First-principles data

DD-PBE0 on r2SCAN geometries gives rhodium interstitial in amorphous GeSe (charge +2, Fermi level at mid-gap, mean over cells' lowest sites) (remark: not checked against measurements; a learned potential made the glass) a solution energy relative to an isolated Rh atom of -5.56 eV.